Simulation summary

According to optB88-vdW//r²SCAN+rVV10, the reaction thiophene → C4H3S* + H* (by C-H scission) on pristine Ru(0001) (simulation cell cross-section 1.01 nm²) (remark: not checked against measurements) has a ΔEr for forming the adsorbed products from the non-interacting reactants of -2.11 eV.

At the rev-vdW-DF2 level, the reaction BH3* → BH2* + H* on Mo(110) precovered with 23.2 B per nm² (1.12 nm² cell) (remark: not checked against measurements; an adsorbed state may be short-lived) shows a reaction energy with each species adsorbed separately of -0.36 eV.

At the rev-vdW-DF2//r²SCAN+rVV10 level, the reaction Ru(tmm)(CO)3 → Ru(tmm)(CO)2* + CO (Ru(tmm)(CO)3 = tricarbonyl(trimethylenemethane)ruthenium) on α-cristobalite SiO2(101) with 4.9 Cl per nm² (1.63 nm² cell) (remark: not checked against measurements) shows a ΔEr for forming the adsorbed products from the non-interacting reactants of 1.26 eV, an energy of the separated products relative to the separated reactants of 1.38 eV and a product desorption energy of 0.12 eV.

At the optB88-vdW//rev-vdW-DF2 level, decomposition of adsorbed RhO(CH2CHCH2) to adsorbed RhO and adsorbed CH2CHCH2 on the Rh(111) surface (remark: this method puts whole depositions too far uphill) shows a reaction energy with each species adsorbed separately of 0.41 eV.

According to HSE06-D3(BJ)//r²SCAN+rVV10, the reaction GeCl2(g) → GeCl2* (addition to dangling bonds; the Ge atom bridges the two sites) at the two atoms of one dimer (bare Si and bare Si) on otherwise H-covered Si(001)-2×1 (2.36 nm² cell) (remark: not checked against measurements) has an overall reaction energy, from the separated reactants to the product of -1.95 eV.

At the optB88-vdW//rev-vdW-DF2 level, the reaction AlH2(dmap)* → AlH(dmap)* + H* on Cu(111) (dmap: 1-dimethylamino-2-propoxide) (remark: this method puts whole depositions too far uphill) shows a reaction energy with each species adsorbed separately of -0.21 eV.

At the optB88-vdW//r²SCAN+rVV10 level, the reaction SiMe(NMe2)3 → C7H20N3Si* + H* (by C-H scission; SiMe(NMe2)3 = tris(dimethylamino)(methyl)silane) on bare W(110) (1.13 nm² cell) (remark: not checked against measurements) shows a ΔE_rxn (separated reactants → adsorbed products, surface annealed) of -2.27 eV.

At the r²SCAN+rVV10 level, the reaction O-H* + Hf(MeCp)2Me2 → O-Hf(MeCp)Me2* + MeCpH (Hf(MeCp)2Me2 = dimethylbis(methylcyclopentadienyl)hafnium) at a full inhibitor layer of butanethiol (bound by BuSH + OH* → C4H9S* + H2O; 3.3 per nm²) on amorphous HfO2 with 6.7 OH per nm² (1.19 nm² cell) (remark: not checked against measurements; a surface atom is drawn up, over an unknown barrier; one patch of a glass that a learned potential made) shows a ΔEr for forming the adsorbed products from the non-interacting reactants of 1.72 eV.

At the optB88-vdW//rev-vdW-DF2 level, cyclo[CCHCHCHCHCH]* + * → cyclo[CCCHCHCHCH]* + H* over Ir(211) (remark: not checked against measurements) shows a reaction energy with each species adsorbed separately of -0.01 eV.